First-principles data

Within DD-PBE0 on HSE06 geometries, the V_N–Mn_Ga pair in wurtzite GaN in No. 186 (charge 0, spin 5/2, about Cs symmetry, nucleus: Ga with 4 N at 1.91 to 1.96 Å, 3.19 Å from the atom with the most spin, mean of 2 alike) (remark: the isotropic part lacks core polarization) is found to have an isotropic hf interaction constant a of ⁶⁹Ga of 8.99 MHz and a ⁶⁹Ga anisotropic hyperfine parameter b (A∥ = a + 2b) of 0.69 MHz.